First-principles data

At the transition-state theory on rev-vdW-DF2//r2SCAN+rVV10 level, the reaction O-Si(NMe2)3* + NH3 → O-Si(NH2)(NMe2)2* + HNMe2 (co-reactant's ligand exchange; following O-H* + Si(NMe2)4 → O-Si(NMe2)3* + HNMe2; the grafted Si is bonded to one O of the surface) on α-cristobalite SiO2(101) with 4.9 single silanols per nm² (1.63 nm² cell) (remark: r2SCAN+rVV10 missed its lab check on barriers; a higher saddle may lie on the way) shows a log10 of the pseudo-first-order rate constant (s⁻¹) for reaction of a free site with the gas at 1 Torr and 100 °C of -11.3, a log10 of the pseudo-first-order rate constant (s⁻¹) for reaction of a free site with the gas at 1 Torr and 200 °C of -8.8, a log10 of the pseudo-first-order rate constant (s⁻¹) for reaction of a free site with the gas at 1 Torr and 300 °C of -7.2, a log10 of the pseudo-first-order rate constant (s⁻¹) for reaction of a free site with the gas at 1 Torr and 400 °C of -6.0, a decadic logarithm of the unimolecular rate constant (s⁻¹) for reaction of the adsorbed complex at 100 °C of -9.3 and a decadic logarithm of the unimolecular rate constant (s⁻¹) for reaction of the adsorbed complex at 200 °C of -5.2.

According to transition-state theory on r2SCAN+rVV10, the reaction Si2Cl6(g) → Si2Cl5* + Cl* (dissociative adsorption; Si2Cl5 goes to the Si rest atom and Cl to the Si adatom) at an adatom and the nearest rest atom (bare Si and bare Si) on clean silicon (111) surface with a 2×2 array of adatoms (surface supercell of 1.54 nm²) (remark: this method missed its lab check on barriers) has a log10 of the gas-surface reaction rate in s⁻¹ per free site at a reactant gas pressure of 1 Torr and 400 °C of 1.5, a log10 of the gas-surface reaction rate in s⁻¹ per free site at a reactant gas pressure of 1 Torr and 600 °C of 1.2, a log10 of the gas-surface reaction rate in s⁻¹ per free site at a reactant gas pressure of 1 Torr and 800 °C of 1.1, a log10 of the gas-surface reaction rate in s⁻¹ per free site at a reactant gas pressure of 1 Torr and 1000 °C of 1.0, a log k (base 10, s⁻¹) referenced to the adsorbed state, T = 400 °C of 10.1 and a log k (base 10, s⁻¹) referenced to the adsorbed state, T = 600 °C of 10.5.

According to transition-state theory on r2SCAN+rVV10, the etch step (*Ge)2(*GeI)GeI + H2O(g) → (*Ge)2(*GeI)Ge(OH) + HI(g) (H2O replacing I) on germanium (100) surface in the 2×1 reconstruction with one iodine atom at each end of every dimer (in-plane cell area of 1.28 nm²) (remark: this method missed its lab check on barriers) has a log₁₀[r(1 Torr, 25 °C)/s⁻¹] for reaction from the gas phase (r per free site) of -11.7, a log₁₀[r(1 Torr, 250 °C)/s⁻¹] for reaction from the gas phase (r per free site) of -6.1, a log₁₀[r(1 Torr, 600 °C)/s⁻¹] for reaction from the gas phase (r per free site) of -2.9, a decadic logarithm of the barrier-crossing rate constant in s⁻¹ from the adsorbed state at 25 °C of -6.1, a decadic logarithm of the barrier-crossing rate constant in s⁻¹ from the adsorbed state at 250 °C of 1.5 and a decadic logarithm of the barrier-crossing rate constant in s⁻¹ from the adsorbed state at 600 °C of 5.5.